Computed values

1. an O vacancy with added 2 H near the interface of amorphous ZrO2 on amorphous Al2O3, 0.1 Å into the amorphous Al2O3 from interface 1: DFT-HSE06 (remark: one site in one model; a nearby site is lower; a lower state of another sort isn't counted; this method missed its lab check) trap energy E$_{T}$ − E$_{V}$ for the +2/0 transition, with respect to the a-ZrO$_{2}$ valence band 3.54 eV